| Crystal | System | Method | Remark | BE(Cu 2p3/2) relative to the Fermi edge with single-line experimental calibration [eV] | Cu 2p3/2 CLS relative to the substrate component [eV] |
|---|---|---|---|---|---|
| clean Cu(111) surface | surface Cu atom (bonded to 9 Cu, and to Si of the adsorbate; level with the adsorbate-free surface's top heavy atom; one of 2 alike) beside reacted Si2Cl6 (split into Cl5Si2 (on Cu) and Cl (on Cu)), coverage 1.14 × 10¹⁴ cm⁻² | RPBE ΔSCF on r²SCAN+rVV10 geometries | its lab check passed, but had no case like this; other products may be lower | 932.93 | 0.12 |